## CaTi2O4 (Cmcm), Ga_Ti, 1 in 12
PET-OMAD-S (machine-learned potential) results
substitution energy E_sub: 3.19 eV